Calculations on the band of the rock of CH3 bonded to C (mixed with the C-C stretch of CH3 bonded to C; rock of CH3 bonded to N; the lower in wavenumber of 2 such; 2 modes per cell) at the reacting site after the step O-H* + O-Hf(NEtMe)3* → (O)2Hf(NEtMe)2* + HNEtMe (earlier: Hf(NEtMe)4 binds at O-H and loses NEtMe as HNEtMe) on OH-terminated amorphous SiO₂ (4.1 OH nm⁻²) (A_cell = 1.5 nm²) with GGA-PBEsol (remark: such values missed their lab check in r2SCAN+rVV10; one small patch, and a learned potential made the glass; the product may have lower forms) yield an intensity-weighted band center in the harmonic approximation of 886 cm-1.
Calculations on the (Oᵢ–Oᵢ) defect complex in diamond cubic Si (charge 0, Cs symmetry, local vibrational mode: the highest of 4, an asymmetric Si-O-Si stretch) with PBEsol at r²SCAN's lattice yield a harmonic mode frequency ω (64-site supercell, Brillouin zone sampled at one point) of 983 cm-1.
Calculations on interstitial H in HfO2 [Pca21] (charge +1, C1 symmetry, local vibrational mode: the 2nd highest of 3, a bend or wag of H across its bond to O) with HSE06 at r²SCAN's lattice yield a ν_harm of 977 cm-1.
With r²SCAN+rVV10, we obtain for a gain peak (mostly the umbrella of CH3 bonded to C) in the infrared difference spectrum (after less before, reacting groups only, field normal to the surface, 20 cm-1 line width) of the step Hf(NEtMe)4 → Hf(NEtMe)3* + NEtMe* on bare beta-Si₃N₄ (0001) (A_cell = 1.5 nm²) (remark: such values missed their lab check in r2SCAN+rVV10; the product may have lower forms) a ν̃_harm of 1383 cm-1.